First-principles data

With TASK, we obtain for a Si vacancy near the relaxed Si₀.₂₅Ge₀.₇₅(001)/SiO₂ interface (1.0 Å into the Si0.25Ge0.75 from interface 1, at a site bonded to 1 Ge + 1 O + 2 Si) (remark: one site in one model; one charge is only metastable; the defect moves or rebonds away from this site; includes a wider rearrangement of the stack; its rebonding leaves an atom further out short of a bond; not converged with the cell's size; the same calculation in HSE06 missed its lab check) a defect transition level (-2/-3) above EV of Si₀.₂₅Ge₀.₇₅ of 1.91 eV.